First-principles data

Compound & Space group & System & Functional & Remark & Step dipole moment per period (positive if it lowers the work function) [D] \\
\hline
Ir (iridium) & No. 225 & ledge along [001] on the (110)-oriented surface, vicinal model: unreconstructed (210), single-height steps, terrace width = 4.1 Å & r2SCAN+rVV10 on rescaled PBEsol geometries & rough, as it depends on the slab's thickness; such dipoles came out smaller than the few measured ones & -0.036 \\